Calculations on the elementary step MoI4* + SiI3* → MoI3* + SiI4* on Si-terminated Mo5Si3(110) with rev-vdW-DF2 (remark: close to its periodic image, so may depend on the cell's size; the saddle is only one stage's, and another may be higher; DFT didn't follow the whole path) yield a Mo-I distance in the transition state (breaking bond) of 2.79 Å, a I-Si distance in the transition state (forming bond) of 2.97 Å, a magnitude of the transition state's imaginary frequency (rigid slab) of 12 cm-1, a net Bader charge on the adsorbate in the transition state of -0.79 e and a zero-point correction to the forward barrier of -0.02 eV.
Calculations on the surface reaction MoOI_ads → MoO_ads + I_ads on single-crystal Mo(321) with rev-vdW-DF2 (remark: an earlier saddle may be higher) yield a Mo-I distance in the transition state (breaking bond) of 4.13 Å, a magnitude of the transition state's imaginary frequency (rigid slab) of 27 cm-1, a net Bader charge on the adsorbate in the transition state of -1.22 e and a zero-point correction to the forward barrier of 0.00 eV.